Simulation summary

Task: estimate the r2SCAN+rVV10 result for a free-standing (-111) film of 6 cation layers cut from monoclinic (P21/c) HfO2 (with 2 H2O taken up on each face, doped with 1 La for Hf and 1 interstitial H per 44 Å² cell, dopants in the middle layers) (remark: not checked against measurements; sensitive to the arrangement of H).
Answer: magnitude of the change in the vacuum-level step ΔE<sub>vac</sub> due to doping 0.66 eV